When Sn3Pb2Si3 (space group P3m1) is calculated with PET-OMat-S (machine-learned potential), the E<sub>form</sub> is 0.28 eV/atom.